When Y3Mg3Au2Zn [P-62m] is calculated with r2SCAN, the computed band gap is 0.0 eV.